Calculated properties

1. AlGeRe (space group No. 129): r2SCAN+rVV10 enthalpy of formation -0.2 eV atom⁻¹